Calculated properties

crystal; system; theory; remark; lower limit of log10 of the uptake rate on W(110) over that on SiO2 (150 °C); upper limit of log10 of the uptake rate on W(110) over that on SiO2 (150 °C)
bare W(110) versus amorphous SiO2 with 4.1 OH per nm²; "initial uptake of trichloro(cyclopentadienyl)hafnium after the inhibitor bis(dimethylamino)dimethylsilane (100 Pa; a full layer wherever it stays), precursor at 10 Pa"; transition-state theory on optB88-vdW//r2SCAN+rVV10 (no better than guessing on published processes); "r2SCAN+rVV10 missed its lab check on sticking probabilities; first steps on ideal surfaces, not a film's selectivity; one patch of a glass that a learned potential made; the limits are for a further step that takes 1 s or no time; the slab has a lower form; this approach missed its lab check on selectivity; uptake on SiO2 may be too high; uptake on W(110) may be too high"; -7.9; -6.7